* trigonal niobium carbide Nb$_{2}$C (space group P-3m1), r2SCAN-optimized geometry: PBEsol (remark: the lattice has imaginary phonons at 295 K in one or more functionals) product ρλ of resistivity and mean free path (constant mean free path, along a) 20.4 ×10⁻¹⁶ Ω m², product ρλ of resistivity and mean free path (constant mean free path, along c) 19.9 ×10⁻¹⁶ Ω m², product ρλ of resistivity and mean free path (constant mean free path, from the conductivity's mean over directions) 20.2 ×10⁻¹⁶ Ω m²
* TlCu2Se2 (space group I4/mmm), r2SCAN structure: r2SCAN+SOC product ρλ of resistivity and mean free path (constant mean free path, along a) 17.2 ×10⁻¹⁶ Ω m², product ρλ of resistivity and mean free path (constant mean free path, along c) 61.4 ×10⁻¹⁶ Ω m², product ρλ of resistivity and mean free path (constant mean free path, from the conductivity's mean over directions) 22.7 ×10⁻¹⁶ Ω m²
* cubic Li (space group Fm-3m): HSE06 (remark: not checked against measurements) product ρλ of resistivity and mean free path (constant mean free path) 9.63 ×10⁻¹⁶ Ω m²
* tetragonal yttrium copper silicide YCu$_{2}$Si$_{2}$ (space group I4/mmm), r2SCAN-optimized geometry: r2SCAN+SOC product ρλ of resistivity and mean free path (constant mean free path, along a) 17.2 ×10⁻¹⁶ Ω m², product ρλ of resistivity and mean free path (constant mean free path, along c) 14.2 ×10⁻¹⁶ Ω m², product ρλ of resistivity and mean free path (constant mean free path, from the conductivity's mean over directions) 16.0 ×10⁻¹⁶ Ω m²
* monoclinic hafnium nickel phosphide Hf$_{2}$NiP (space group P2$_{1}$/m), geometry optimized at the r²SCAN level, axis convention b < a < c: PBEsol product ρλ of resistivity and mean free path (constant mean free path, from the conductivity's mean over directions) 17.4 ×10⁻¹⁶ Ω m²
* NiAs-type SnIr: r2SCAN (VASP) (remark: not checked against measurements) product ρλ of resistivity and mean free path (constant mean free path, along a) 10.0 ×10⁻¹⁶ Ω m², product ρλ of resistivity and mean free path (constant mean free path, along c) 15.0 ×10⁻¹⁶ Ω m², product ρλ of resistivity and mean free path (constant mean free path, averaged over directions) 11.2 ×10⁻¹⁶ Ω m²
* beta-MoGe$_{2}$ (space group I4/mmm), r2SCAN-optimized geometry: LAK product ρλ of resistivity and mean free path (constant mean free path, along a) 75.8 ×10⁻¹⁶ Ω m², product ρλ of resistivity and mean free path (constant mean free path, along c) 68.3 ×10⁻¹⁶ Ω m², product ρλ of resistivity and mean free path (constant mean free path, from the conductivity's mean over directions) 73.1 ×10⁻¹⁶ Ω m²
* rhombohedral rhodium thallium sulfide Rh$_{3}$Tl$_{2}$S$_{2}$ (space group R-3m), r2SCAN-optimized geometry: LAK product ρλ of resistivity and mean free path (constant mean free path, along a) 19.7 ×10⁻¹⁶ Ω m², product ρλ of resistivity and mean free path (constant mean free path, along c) 19.2 ×10⁻¹⁶ Ω m², product ρλ of resistivity and mean free path (constant mean free path, from the conductivity's mean over directions) 19.5 ×10⁻¹⁶ Ω m²
* hexagonal LaCuSn intermetallic (space group P6$_{3}$/mmc), r2SCAN-optimized geometry: HSE06 product ρλ of resistivity and mean free path (constant mean free path, along a) 47.3 ×10⁻¹⁶ Ω m², product ρλ of resistivity and mean free path (constant mean free path, along c) 103 ×10⁻¹⁶ Ω m², product ρλ of resistivity and mean free path (constant mean free path, from the conductivity's mean over directions) 57.7 ×10⁻¹⁶ Ω m²
* tetragonal PtPb$_{4}$ intermetallic (space group P4/nbm), r2SCAN-optimized geometry: HSE06 product ρλ of resistivity and mean free path (constant mean free path, along a) 15.9 ×10⁻¹⁶ Ω m², product ρλ of resistivity and mean free path (constant mean free path, along c) 14.2 ×10⁻¹⁶ Ω m², product ρλ of resistivity and mean free path (constant mean free path, from the conductivity's mean over directions) 15.3 ×10⁻¹⁶ Ω m²
* hexagonal calcium nickel silicide CaNi$_{2}$Si (space group P6$_{3}$/mmc), r2SCAN-optimized geometry: LAK product ρλ of resistivity and mean free path (constant mean free path, along a) 7.55 ×10⁻¹⁶ Ω m², product ρλ of resistivity and mean free path (constant mean free path, along c) 34.5 ×10⁻¹⁶ Ω m², product ρλ of resistivity and mean free path (constant mean free path, from the conductivity's mean over directions) 10.2 ×10⁻¹⁶ Ω m²
* hexagonal bismuth niobium sulfide Bi$_{2}$Nb$_{3}$S$_{6}$ (space group P6$_{3}$/mcm), r2SCAN-optimized geometry: PBEsol product ρλ of resistivity and mean free path (constant mean free path, along a) 29.3 ×10⁻¹⁶ Ω m², product ρλ of resistivity and mean free path (constant mean free path, along c) 54.9 ×10⁻¹⁶ Ω m², product ρλ of resistivity and mean free path (constant mean free path, from the conductivity's mean over directions) 34.7 ×10⁻¹⁶ Ω m²
* orthorhombic LaSn intermetallic (space group Cmcm), structure optimized with r2SCAN, axes chosen so that b > a > c: LAK product ρλ of resistivity and mean free path (constant mean free path, along a) 89.2 ×10⁻¹⁶ Ω m², product ρλ of resistivity and mean free path (constant mean free path, along b) 39.0 ×10⁻¹⁶ Ω m², product ρλ of resistivity and mean free path (constant mean free path, along c) 11.0 ×10⁻¹⁶ Ω m², product ρλ of resistivity and mean free path (constant mean free path, from the conductivity's mean over directions) 23.5 ×10⁻¹⁶ Ω m²
* hexagonal LaPdTl intermetallic (space group P-62m), r2SCAN-optimized geometry: PBEsol product ρλ of resistivity and mean free path (constant mean free path, along a) 25.3 ×10⁻¹⁶ Ω m², product ρλ of resistivity and mean free path (constant mean free path, along c) 12.9 ×10⁻¹⁶ Ω m², product ρλ of resistivity and mean free path (constant mean free path, from the conductivity's mean over directions) 19.1 ×10⁻¹⁶ Ω m²
* hexagonal lanthanum rhodium germanide LaRh$_{6}$Ge$_{4}$ (space group P-6m2), r2SCAN-optimized geometry: HSE06 product ρλ of resistivity and mean free path (constant mean free path, along a) 29.9 ×10⁻¹⁶ Ω m², product ρλ of resistivity and mean free path (constant mean free path, along c) 17.4 ×10⁻¹⁶ Ω m², product ρλ of resistivity and mean free path (constant mean free path, from the conductivity's mean over directions) 24.1 ×10⁻¹⁶ Ω m²
* LiRuGa2 (space group Fm-3m): r2SCAN+SOC (remark: not checked against measurements) product ρλ of resistivity and mean free path (constant mean free path) 8.83 ×10⁻¹⁶ Ω m²